Computed values

Formula & Space group & System & Functional & Remark & Result \\
\hline
a-InGaZnO$_4$ obtained at a quenching rate of 270 K ps⁻¹ & - & Ga atom (bonded to 5 O; 2.73 Å from the defect) at an O vacancy (charge 0; the missing O was bonded to 1 Ga and 2 Zn; nearest metals Ga at 1.5 Å, Zn at 1.7 Å, Zn at 1.9 Å, Ga at 2.7 Å and Ga at 2.7 Å) & r²SCAN & such values missed their lab check; a learned potential made the glass; includes a lasting rearrangement of the glass; the sign means little, as η is near 1 & ⁷¹Ga NMR quadrupolar coupling parameter C_Q -13.4 MHz; EFG asymmetry parameter η 1 \\
gaseous MnCl3 & - & name: manganese trichloride & ωB97M-V without VV10//ωB97X-D3(BJ) & - & electric dipole moment 0.60 D \\
NH$_3$-assisted hydrolysis of the Si–N bond in the silicon nitride cluster model Si(OH)$_3$-NH$_2$ in aqueous solution & - & plus 3 explicit H2O, etchant conc. 1 M, proceeding associatively & r2SCAN-D4/SMD//B3LYP-D4 & this method missed its lab check; the change with temperature is unreliable; ωB97M-V's Si-N barriers are far below those from measured etch rates & log10(k$_{Eyring}$/s⁻¹) per bond at 80 °C with 1 mol/L etchant 6.3 \\
wurtzite GaN & - & Si$_{Ga}$–V$_{N}$ complex, total magnetization (μB): 0 for q = +2, 1 for q = +1 & r2SCAN + one-dimensional multiphonon theory with HSE06 coupling & the pair isn't bound at some charges; other routes probably dominate; such values missed their lab check badly, and real capture can be far faster & σ$_p$ (direct multiphonon, 300 K, q = +1) 3.1e-22 cm² \\
monoclinic HfO$_2$ & - & W$_{Hf}$–H$_{i}$ complex, lowest formation energy configuration for each q & r²SCAN & the supercell may bias an open shell's anisotropy; not checked against measurements & sensitivity of the defect formation energy to biaxial tensile strain in the (001) plane, charge state +1, electron chemical potential at the VBM 11 meV/%; strain sensitivity of the charged-state formation energy at the VBM, q = +1, uniaxial tensile stress along [100], signed per unit tensile strain 22 meV/% \\
gas-phase dissociative ionization e⁻ + c-C3F6O → C2F3O⁺ (SMILES F[C]1OC1(F)F) (rearranged) + CF3 + 2 e⁻ & - & parent molecule: hexafluoropropylene oxide & PBE0-D3(BJ)//ωB97X-D3(BJ) & - & thermodynamic threshold energy at 0 K 12.02 eV \\
gas-phase DEA channel ZrH$_3$(SH) + e⁻ → ZrH$_2$(SH)⁻ (rearranged) + H & - & - & PBE0-D3(BJ)//ωB97X-D3(BJ) & not checked against measurements & thermodynamic threshold energy at 0 K -0.14 eV \\
gaseous OsCp & - & name: (cyclopentadienyl)osmium & binary-encounter-Bethe (BEB) theory on Hartree-Fock orbitals with an ωB97M-V threshold & not checked against measurements; Hartree-Fock's electronic state may differ from DFT's; a structure keeps a stray imaginary mode & Maxwellian EII rate coefficient at kT_e = 2 eV 2.2e-15 m³/s; Maxwellian EII rate coefficient at kT_e = 3 eV 9.5e-15 m³/s; Maxwellian EII rate coefficient at kT_e = 5 eV 3.9e-14 m³/s; Maxwellian EII rate coefficient at kT_e = 10 eV 1.5e-13 m³/s \\
Si2N2O & Cmc21 & vacancy of O, net spin 0 μB at charge +2 and 1 μB at charge +1 & DD-r2SCAN + one-dimensional multiphonon theory with HSE06 coupling & one charge is never the lowest (negative U); the repulsion is overstated; such values missed their lab check badly, and real capture can be far faster & σ$_p$ (direct multiphonon, 300 K, q = +1) 8.2e-22 cm² \\
tetragonal (P42/nmc) HfO2 with Ti on 18.8% of the cation sites & - & stress-free, one quasi-random Hf26Ti6O64 cell & HSE & not checked against measurements; the tetragonal cell is distorted, and is tetragonal only on average & smallest pseudocubic lattice constant 5.030 Å; intermediate pseudocubic lattice constant 5.046 Å; maximum pseudocubic lattice parameter 5.265 Å \\
elementary step *SiClOC(CH$_3$)(CHC(CH$_3$)(O)) → *SiOC(CH$_3$)(CHC(CH$_3$)(O)) + *Cl over Ru/Si-terminated RuSi(110) (CsCl type) & - & - & RPBE//rev-vdW-DF2 & - & activation barrier relative to the adsorbed reactant 0.61 eV \\
interstitial B at the Σ5(310)[001] STGB in CsCl-type NiAl & - & solute coverage 1.29 atoms/nm² & RPBE & not checked against measurements & segregation energy at the most favorable site relative to the corresponding bulk NiAl site, negative if segregating -3.10 eV \\
a-SiO$_2$ slab with 4.1 surface OH per nm² & - & reaction O-H* + HfCp2Me2 → O-Hf(C5H5)2Me* + CH4 (HfCp2Me2 = bis(cyclopentadienyl)dimethylhafnium) at a full inhibitor layer of trimethoxy(propyl)silane (bound by Si(nPr)(OMe)3 + H* → SiC5H13O2* + CH4O; 2.8 per nm²), surface cell area 1.45 nm² & r2SCAN+rVV10 & not checked against measurements; from a constrained structure, not a true saddle; one patch of a glass that a learned potential made; the slab has a lower form & transition-state energy relative to the separated reactants 4.01 eV; barrier height measured from the adsorbed state 4.61 eV; ΔE‡ shift of the TS level by the inhibitor (inhibited − uninhibited, best site on each) 4.75 eV \\
SiCl$_3$OCH(CH$_3$)$_2$* → CH$_3$CH(CH$_3$)O* + SiCl$_3$* on TiSi$_2$(021) (C49, Si-term., a < c < b) & - & - & optB88-vdW//rev-vdW-DF2 & the same calculation in rev-vdW-DF2 missed its lab check; a lower path, on which other bonds change too, may exist & activation barrier relative to the adsorbed reactant 1.41 eV; E$_{TS}$ relative to the gas-phase reactant 0.70 eV \\
model 2 of the amorphous SiO$_2$/amorphous InGaZnO$_4$ heterostructure & - & Ga atom (bonded to 5 O at 1.87 to 2.02 Å; 1.1 Å into the amorphous InGaZnO4 from the interface) in a stack & HSE06 ΔSCF & atoms' shifts narrowly missed their lab check; one small model of the interface & ΔE$_B$(Ga 2p) referenced to the average line position inside the a-InGaZnO$_4$ layer 0.00 eV \\
LaF$_3$ (0001) & - & reaction LaH* + 2 F* → La vacancy + LaHF2(g) at a top La atom (originally bonded to 9 F), 1.33 nm² supercell & HSE06-D3(BJ)//r2SCAN+rVV10 & not checked against measurements & desorption energy of the volatile etch product 6.20 eV \\